germanium(II) fluoride (space group P2_12_12_1) by HSE06 with spin-orbit coupling -> minimum direct gap minus fundamental gap from HSE06 with spin-orbit coupling 0.37 eV, decrease in the HSE06 bandgap on including SOC 0.03 eV
Ga2SnTe (space group I-42d) by HSE06 with spin-orbit coupling -> minimum direct gap minus fundamental gap from HSE06 with spin-orbit coupling 0.00 eV, decrease in the HSE06 bandgap on including SOC 0.20 eV